Q: What does DFT-r2SCAN give for KYHf2O6 [P4/mmm, No. 123] (same cell size and shape as KLaHf2O6)?
A: The mean distance to the closest neighbouring atom is 2.202 Å and the average of the 12 shortest interatomic distances from the Y site is 2.745 Å.

Q: What does rSCAN give for hexagonal diamond elemental tin [P6_3/mmc, No. 194]?
A: The electronic density of states near the Fermi level (within about 0.2 eV) is 0.024 states/eV per atom.